Simulation summary

Formula, Symmetry, Case, Method, Remark, Result, measured
Y6P2SbAs3, Cm, -, r²SCAN+D3(BJ)-ATM, doubtful: it includes the strain energy of another functional's geometry, E_form -1.78 eV/atom, -
MnPd5As, P4/mmm, parallel spins, DFT (LDA), -, density of states N(E) averaged over approximately E_F ± 0.4 eV 0.334 states/eV per atom; spin polarization around the Fermi energy 41.17 %; highest spin magnetic moment among all atomic sites 3.946 μB, -
rock-salt NaCl, Fm-3m, -, HSE06@PBE, -, calculated direct band gap 6.457 eV, band gap = 8.8 eV (cubic)
Cd5Mg2Te7, R3m, -, mTASK, -, electron effective mass m* 0.17 m_e, -